At the HSE06 ΔSCF on r2SCAN geometries level, Bi on Ge's site next to Ga on Ge's site in diamond-cubic Ge [Fd-3m] (at the measured lattice, charge 0, atom: Bi with 1 Ga at 2.68 Å and 3 Ge at 2.68 Å, part of the defect) (remark: such values missed their lab check, which had only other elements; one k-point can split like atoms by about 0.3 eV; the frozen core may make Bi's shifts too large) shows a Bi 4f BE shift referenced to the bismuth-on-germanium defect with charge +1 of -0.45 eV.